First-principles data

PBEsol run on B2 FeSi, (110)-plane biaxial strain: -2% finished: minimum optical phonon frequency ω_min at the Γ point (imaginary modes negative) = 300.4 cm⁻¹